compound, space group, system, method, remark, result, experimental value
MgSc2Ga2, P4/mbm, -, DFT (LDA), -, density of states within about 0.2 eV of the Fermi energy 0.730 states/eV per atom, -
B2NP, P-3m1, at 3 GPa, GFN1-xTB (tight binding), -, density of states within about 0.2 eV of the Fermi energy 0.143 states/eV per atom, -
Mn2Te3, R-3c, +0.8% biaxial strain in the (0001) plane, DFT-r2SCAN, -, density of states within about 0.2 eV of the Fermi energy 0.577 states/eV per atom; maximum atom-resolved spin moment 3.553 μ_B, -
Pd, -, -, DFT-r2SCAN, -, density of states within about 0.2 eV of the Fermi energy 2.049 states/eV per atom; mean Fermi velocity ⟨v_F⟩ 2.931 10⁵ m/s; Voigt–Reuss–Hill shear modulus 42.46 GPa; isotropic Young's modulus in the Voigt–Reuss–Hill (VRH) scheme 118.3 GPa; C11 215.5 GPa; C12 170.8 GPa, "shear modulus = 48.3 GPa, Young's modulus = 123 GPa (polycrystal, 293 K), C11 = 227 GPa (fcc, 300 K), C12 = 176.1 GPa (0 K, adiabatic)"
Pb3GeSn2, Imm2, +4.5% shear strain between [100] and [010], PBE+D3, -, density of states within about 0.2 eV of the Fermi energy 0.216 states/eV per atom; E_strain 2.475 meV atom⁻¹; shearing stress 0.462 GPa, -
InSe, F-43m, -, r2SCAN+D4, -, density of states within about 0.2 eV of the Fermi energy 0.585 states/eV per atom; mean Fermi velocity ⟨v_F⟩ 4.869 10⁵ m/s; relative energy E_rel (reference: R3m structure) 342.6 meV atom⁻¹, -
CaTi2Pb2, P4/nmm, -, DFT-r2SCAN, -, density of states within about 0.2 eV of the Fermi energy 1.294 states/eV per atom, -
Mn2FeCo, Pmm2, -, DFT-PBE, doubtful, density of states within about 0.2 eV of the Fermi energy 1.176 states/eV per atom; mean Fermi velocity ⟨v_F⟩ 2.697 10⁵ m/s, -
Ni2Si3, P-3m1, on the lattice of Pt2Si3, DFT-PBE, -, density of states within about 0.2 eV of the Fermi energy 0.590 states/eV per atom, -
Fe6PtNi, P4/mmm, -1.5% uniaxial strain along [100], DFT-PBEsol, -, density of states within about 0.2 eV of the Fermi energy 1.027 states/eV per atom; spin polarization near the Fermi level -51.55 %; maximum atom-resolved spin moment 2.662 μ_B; E_strain 0.429 meV atom⁻¹; uniaxial tensile stress (negative in compression) -0.769 GPa, -
Hf2Ag, I4/mmm, -, DFT-r2SCAN, -, density of states within about 0.2 eV of the Fermi energy 0.353 states/eV per atom; mean Fermi velocity ⟨v_F⟩ 5.080 10⁵ m/s, -
ordered Sn0.5Ge0.5Te, Pmc21, -, rev-vdW-DF2, doubtful, density of states within about 0.2 eV of the Fermi energy 0.025 states/eV per atom, -
rock-salt CdTe, -, "-2.25% uniaxial strain along [110], other dimensions held", DFT-PBEsol, -, density of states within about 0.2 eV of the Fermi energy 0.425 states/eV per atom; mean Fermi velocity ⟨v_F⟩ 5.943 10⁵ m/s; E_strain 4.119 meV atom⁻¹; uniaxial tensile stress (negative in compression) -2.038 GPa, -
alpha-Ti, P63/mmc, -1.6% biaxial strain in the (10-10) plane, rev-vdW-DF2, -, density of states within about 0.2 eV of the Fermi energy 1.062 states/eV per atom; mean Fermi velocity ⟨v_F⟩ 2.614 10⁵ m/s, -
Pd4Ni3, R-3m, +2% biaxial strain in the (0001) plane, DFT-PBEsol, -, "density of states within about 0.2 eV of the Fermi energy 1.611 states/eV per atom; spin polarization near the Fermi level -69.79 %; maximum atom-resolved spin moment 0.928 μ_B; E_strain 11.24 meV atom⁻¹; average in-plane normal stress (+ tensile, − compressive) 6.631 GPa", -
PrFe2GaSb, I4mm, -, DFT (LDA), doubtful, density of states within about 0.2 eV of the Fermi energy 0.998 states/eV per atom, -